First-principles data

InGaZnO4 in a low-density amorphous state at 4.75 g/cm³, O atom (neighbours Zn at 1.94 Å (which has 4 O), Zn at 1.95 Å (4 O), In at 2.03 Å (5 O); 2.83 Å from the defect) at an O vacancy holding one H (charge -1; as H on metal; the missing O was bonded to 1 In, 1 Ga and 1 Zn; nearest metals Zn at 1.6 Å, Ga at 2.0 Å, In at 2.5 Å, Ga at 3.2 Å and Zn at 3.7 Å) by LAK on r2SCAN geometries (remark: such values missed their lab check; a learned potential made the glass; metals trap two of the electrons, and in HSE06 such forms are almost never as stable as charge +1; the sign means little, as η is near 1) -> ¹⁷O NMR quadrupolar coupling parameter C_Q 3.71 MHz, quadrupole asymmetry parameter η 0.91